tantalum substituted for silicon at the Σ11 (113)[1-10] symmetrical tilt grain boundary in fluorite-structured CoSi₂, solute coverage of one atom per 0.94 nm² | RPBE (remark: not checked against measurements) | energy of the solute at its most stable segregation site minus that on a substitutional site in bulk CoSi₂ -0.49 eV